| formula | space group | system | functional | remark | result |
|---|---|---|---|---|---|
| amorphous HfO2 between TaN(001) electrodes with 4.8 more O per nm² | - | Ta atom (bonded to 1 H at 1.75 Å and 5 N at 2.13 to 2.34 Å; bonded to the added H; 4.5 Å into the electrode from the electrode's other outer plane) at interstitial H (3.2 Å into the electrode from the electrode's outer plane) in a stack | r2SCAN ΔSCF | atoms' shifts narrowly missed their lab check; one small model of the interface; the stack has a lower, rebuilt form | Ta 4f core-level shift (CLS) referenced to the same atom in the defect-free cell -0.24 eV |
| HfZrO4 | Pc | Sr on Hf's site next to Ta on Hf's site, polar orthorhombic phase, Hf and Zr in alternate (001) planes, charge -1, atom: Ta with 7 O at 1.86 to 2.25 Å, part of the defect | HSE06 ΔSCF on r2SCAN geometries | such values missed their lab check, which had only other elements; the frozen core may make Ta's shifts 10 to 20% too large | Ta 4f core-level binding energy shift relative to substitutional Ta on the Hf site in charge state +1 -0.46 eV |
| monoclinic ZrO2 | P21/c | C on O's site next to Ta on Zr's site, charge -1, on the O site with 4 Zr at 2.15 to 2.27 Å, atom: Ta with 1 C at 1.98 Å and 6 O at 2.01 to 2.27 Å, part of the defect | HSE06 ΔSCF on r2SCAN geometries | such values missed their lab check, which had only other elements; the frozen core may make Ta's shifts 10 to 20% too large | Ta 4f core-level binding energy shift relative to substitutional Ta on the Zr site in charge state +1 -2.03 eV |